Y2CoSi2 in No. 12 by r²SCAN → bulk modulus B0 99 GPa
Ag5TeO4 in No. 12 by r²SCAN → bulk modulus B0 95 GPa
NiPd9In2 in No. 123 by r²SCAN → bulk modulus B0 168 GPa
Ca3AsBr3 in No. 221 by r2SCAN+rVV10 → bulk modulus B0 40 GPa
Ti5ZnGa3 in No. 193 by r²SCAN → bulk modulus B0 124 GPa
BiIn2CrS6 in P21/m by r2SCAN+rVV10 → bulk modulus B0 30 GPa
Ti2V2C3 in C2/m by r²SCAN → bulk modulus B0 218 GPa
Sr3DyRhO6 in No. 167 by r²SCAN → bulk modulus B0 119 GPa
FeRh6Ga5 in Cmmm by r²SCAN → bulk modulus B0 215 GPa
CuV4S8 in No. 216 by r²SCAN → bulk modulus B0 78 GPa
CdMn(CO3)2 in R-3 by r2SCAN+U → bulk modulus B0 109 GPa
CdGaON in No. 29 by r²SCAN → bulk modulus B0 148 GPa
metamunirite (NaVO3) by r²SCAN → bulk modulus B0 36 GPa
Co5Sn7 in No. 107 by r²SCAN → bulk modulus B0 98 GPa
Sc5Mg4Ni in No. 123 by r²SCAN → bulk modulus B0 57 GPa
Mn2Al3 in No. 139 by r²SCAN → bulk modulus B0 109 GPa
MgRuGa in No. 38 by r²SCAN → bulk modulus B0 134 GPa
Ca3In4Al2 in No. 12 by r²SCAN → bulk modulus B0 40 GPa
Ba3Au4P2 in C2/m by r2SCAN+rVV10 → bulk modulus B0 64 GPa
K2SnSi3O9 in No. 146 by r²SCAN → bulk modulus B0 49 GPa
MgZn2WO6 in No. 146 by r²SCAN → bulk modulus B0 157 GPa
Mg7Pt2Au2 in No. 44 by r²SCAN → bulk modulus B0 77 GPa
CrFe4Al3 in No. 123 by r²SCAN → bulk modulus B0 140 GPa
Rb2SnI2Br4 in I4/m by r2SCAN+rVV10 → bulk modulus B0 15 GPa